crystal  symmetry  theory  result
SrRu2O6  P63/mcm  r2SCAN  G_Hill 35.32 GPa; VRH-averaged elastic modulus E 95.23 GPa; elastic modulus C11 213.6 GPa; elastic modulus C12 143.9 GPa; elastic modulus C13 58.88 GPa; elastic modulus C33 104.2 GPa
Fe₄CoPdNi₂  No. 107  PET-OMat-S (machine-learned potential)  G_Hill 68.39 GPa; VRH-averaged elastic modulus E 179.8 GPa; elastic modulus C11 192.6 GPa; elastic modulus C12 125.5 GPa; elastic modulus C13 148.7 GPa; elastic modulus C33 255.5 GPa
Na₅AuBr₂Cl₂  No. 12  PET-MAD-S 1.6 (machine-learned potential)  G_Hill 13.29 GPa; VRH-averaged elastic modulus E 33.49 GPa; highest phonon frequency at q = 0 for the cell used in the calculation 193.7 cm-1; energy relative to the composition-weighted average of Na₅AuCl₄ and Na₅AuBr₄ in their C2/m forms 3.656 meV/atom; Hill-averaged Poisson ratio 0.260; vL (polycrystal) 3.339 km/s
Sn₂Ge₆S₄TeSe₃  No. 8  PET-OMat-S (machine-learned potential)  G_Hill 18.30 GPa; VRH-averaged elastic modulus E 46.25 GPa; highest phonon frequency at q = 0 for the cell used in the calculation 257.8 cm-1; energy relative to the composition-weighted average of SnGe₃S₂Se₂ and SnGe₃S₂Te₂ in their R3m forms 2.707 meV/atom; Hill-averaged Poisson ratio 0.264; vL (polycrystal) 3.383 km/s
IrBi₂  No. 12  SevenNet-l3i5 (machine-learned potential)  G_Hill 8.79 GPa; VRH-averaged elastic modulus E 24.60 GPa; Hill-averaged Poisson ratio 0.399; vL (polycrystal) 2.022 km/s; transverse wave speed cT in a polycrystalline solid 0.829 km/s; θD from the mean sound velocity 93.83 K
CaY₂GaO  No. 123  SevenNet-0 (machine-learned potential)  G_Hill 38.05 GPa; VRH-averaged elastic modulus E 99.04 GPa; elastic modulus C11 161.9 GPa; elastic modulus C12 59.08 GPa; elastic modulus C13 38.28 GPa; elastic modulus C33 154.8 GPa
HgMoNi₂  No. 123  PET-OMat-S (machine-learned potential)  G_Hill 58.35 GPa; VRH-averaged elastic modulus E 156.5 GPa; elastic modulus C11 271.8 GPa; elastic modulus C12 116.0 GPa; elastic modulus C13 125.2 GPa; elastic modulus C33 206.2 GPa
Sr₄Ag₃AuBi₄  No. 215  PBEsol  G_Hill 20.98 GPa; VRH-averaged elastic modulus E 54.69 GPa; highest phonon frequency at q = 0 for the cell used in the calculation 138.0 cm-1; energy relative to the composition-weighted average of SrAuBi and SrAgBi in their F4̄3m forms 1.526 meV/atom; Hill-averaged Poisson ratio 0.303; vL (polycrystal) 3.042 km/s
WCoGe  Pnma  MACE-MPA-0 (machine-learned potential)  G_Hill 72.41 GPa; VRH-averaged elastic modulus E 197.3 GPa; highest phonon frequency at q = 0 for the cell used in the calculation 283.5 cm-1; Hill-averaged Poisson ratio 0.362; vL (polycrystal) 5.047 km/s; transverse wave speed cT in a polycrystalline solid 2.346 km/s
ErScP₂O₈  No. 119  MACE-MPA-0 (machine-learned potential)  G_Hill 65.97 GPa; VRH-averaged elastic modulus E 171.0 GPa; highest phonon frequency at q = 0 for the cell used in the calculation 1046 cm-1; Hill-averaged Poisson ratio 0.296; vL (polycrystal) 6.863 km/s; transverse wave speed cT in a polycrystalline solid 3.692 km/s
CoNi₃  No. 44  PET-OMat-S (machine-learned potential)  G_Hill 85.52 GPa; VRH-averaged elastic modulus E 223.7 GPa; Hill-averaged Poisson ratio 0.308; vL (polycrystal) 5.839 km/s; transverse wave speed cT in a polycrystalline solid 3.078 km/s; θD from the mean sound velocity 463.4 K
BePbSb2  I-42d  PET-OMAD-S (machine-learned potential)  G_Hill 21.04 GPa; VRH-averaged elastic modulus E 54.85 GPa; elastic modulus C11 64.45 GPa; elastic modulus C12 38.40 GPa; elastic modulus C13 36.71 GPa; elastic modulus C33 65.51 GPa
Y₄ScGa₃C₄O₄  No. 6  SevenNet-0 (machine-learned potential)  G_Hill 62.08 GPa; VRH-averaged elastic modulus E 158.8 GPa; highest phonon frequency at q = 0 for the cell used in the calculation 608.0 cm-1; energy relative to the composition-weighted average of YScCO and YGaCO in their R3̄m forms 8.108 meV/atom; Hill-averaged Poisson ratio 0.279; vL (polycrystal) 6.207 km/s
SnSi₇Ge₈  No. 156  SevenNet-0 (machine-learned potential)  G_Hill 29.69 GPa; VRH-averaged elastic modulus E 78.39 GPa; elastic modulus C11 109.4 GPa; elastic modulus C12 52.34 GPa; elastic modulus C13 50.09 GPa; elastic modulus C33 131.9 GPa
HgVO3  P-1  r²SCAN+D3(BJ)  G_Hill 22.03 GPa; VRH-averaged elastic modulus E 57.88 GPa; Hill-averaged Poisson ratio 0.314
FeCoSi  No. 189  PET-OMat-S (machine-learned potential)  G_Hill 95.84 GPa; VRH-averaged elastic modulus E 243.7 GPa; elastic modulus C11 294.5 GPa; elastic modulus C12 113.5 GPa; elastic modulus C13 127.8 GPa; elastic modulus C33 272.6 GPa
caesium iodate  No. 31  SevenNet-0 (machine-learned potential)  G_Hill 10.04 GPa; VRH-averaged elastic modulus E 25.08 GPa; Hill-averaged Poisson ratio 0.249; vL (polycrystal) 2.533 km/s; transverse wave speed cT in a polycrystalline solid 1.465 km/s; θD from the mean sound velocity 173.2 K
CoPTe  No. 198  PET-OMat-S (machine-learned potential)  G_Hill 83.24 GPa; VRH-averaged elastic modulus E 203.8 GPa; elastic modulus C11 260.9 GPa; elastic modulus C12 54.21 GPa; elastic modulus C44 72.00 GPa; Hill-averaged Poisson ratio 0.224
WMoC  No. 29  PET-MAD-S 1.6 (machine-learned potential)  G_Hill 113.8 GPa; VRH-averaged elastic modulus E 302.6 GPa; Hill-averaged Poisson ratio 0.329; vL (polycrystal) 5.864 km/s; transverse wave speed cT in a polycrystalline solid 2.960 km/s; θD from the mean sound velocity 426.5 K
ZnCoTe₂O₆  No. 14  HSE06  G_Hill 48.78 GPa; VRH-averaged elastic modulus E 122.8 GPa; largest local magnetic moment (spin contribution) 2.701 Bohr magnetons; energy relative to the composition-weighted average of CoTeO₃ and ZnTeO₃ in their Pnma forms 0.017 meV/atom; Hill-averaged Poisson ratio 0.259; vL (polycrystal) 4.815 km/s
InAl₄As₂Sb₃  No. 160  PBEsol  G_Hill 28.26 GPa; VRH-averaged elastic modulus E 72.54 GPa; elastic modulus C11 96.29 GPa; elastic modulus C12 37.50 GPa; elastic modulus C13 31.16 GPa
MgZn₃S₃Te  No. 6  PBEsol  G_Hill 25.27 GPa; VRH-averaged elastic modulus E 66.98 GPa; Hill-averaged Poisson ratio 0.325
Cs₂SnBr₄I₂  No. 139  PBEsol  G_Hill 5.60 GPa; VRH-averaged elastic modulus E 14.36 GPa; elastic modulus C11 18.57 GPa; elastic modulus C12 5.48 GPa; elastic modulus C13 8.99 GPa
Ag₄AlGa₃Te₈  No. 8  PET-OMat-S (machine-learned potential)  G_Hill 12.94 GPa; VRH-averaged elastic modulus E 34.79 GPa; highest phonon frequency at q = 0 for the cell used in the calculation 320.4 cm-1; energy relative to the composition-weighted average of AgAlTe₂ and AgGaTe₂ in their Pmn21 forms -0.519 meV/atom; Hill-averaged Poisson ratio 0.344; vL (polycrystal) 3.153 km/s